Computed values

Within r2SCAN+rVV10//PBE0-D3(BJ), the gas-phase reaction Al(N(CH3)2)2(Me-amd) → AlH(N(CH3)2)(Me-amd) + CH3NCH2 (Me-amd: N,N'-dimethylacetamidinate) (remark: the same calculation in ωB97M-V missed its lab check on main-group barriers) is found to have an activation enthalpy of an individual reaction step at 298 K of 194.9 kJ mol⁻¹. Within r2SCAN+rVV10, butyltrihydroxysilane adsorbed on SiOCH model surface of methylated a-SiO2 (2.8 Si-CH3/nm², 1.4 OH/nm²) (1.45 nm² cell) (remark: one patch of a glass that a learned potential made; the slab may have a lower form) is found to have a Δμz of the cell on adsorption, with z along the outward normal and positive meaning positive end outward of -0.24 e Å, a zero-point vibrational energy correction to E_ads of 0.09 eV and a ΔS_ads^harm at 250 °C, 1 bar of -224 J/(mol K). The reaction HfCp(NMe2)3 → C11H22HfN3* + H* (by C-H scission; HfCp(NMe2)3 = (cyclopentadienyl)tris(dimethylamido)hafnium) at a full inhibitor layer of butanoic acid (bound by nPrCOOH → C4H7O2* + ½ H2; 6.3 per nm²), less one molecule per cell, on bare Ru(0001) surface (1.57 nm² cell, gas at 10 Pa) was studied in transition-state theory on r2SCAN+rVV10 (remark: not checked against measurements; from a constrained structure, not a true saddle; the final products' energy is unknown; with estimated vibrations), where its log10(r_net / s⁻¹) per site at 150 °C, competing reactions neglected equals -57.3, its log10(r_net / s⁻¹) per site at 250 °C, competing reactions neglected equals -47.7 and its log10(r_net / s⁻¹) per site at 350 °C, competing reactions neglected equals -41.1. Cl* on Al/Rh-terminated RhAl(110) (1.3 Cl atoms/nm², most stable site) was studied in rev-vdW-DF2, where its h_Cl above the clean-surface top atomic plane equals 1.85 Å, its shortest d(Cl–Al) equals 2.34 Å, its shortest d(Cl–Rh) equals 2.62 Å and its Cl Bader charge equals -0.64 e.